Simulation summary

Calculations on Al2CuCo (Fm-3m) with PBEsol yield a DOS within ~0.2 eV of E_F of 0.512 states/eV per atom and an avg. Fermi velocity v_F of 5.577 10⁵ m/s. With HSE03, we obtain for Ge2Sc2Te5 (P-3m1) (fixed Ge2Ga2Te5 cell) a calculated smallest direct gap of 0.747 eV. With PBE, we obtain for Al2Ga3P2As3 (Imm2) a mean atomic volume of 22 Å³/atom. With HSE06, we obtain for BaGaGeH (P3m1) a calculated VBM–CBM gap of 0.9 eV.